Computed values

According to evGW0, spinel tritin tetranitride (based on the r2SCAN crystal structure) has a theoretical energy gap of 1.7 eV. In the lab, it shows a band gap of 1.55 eV (γ, spinel).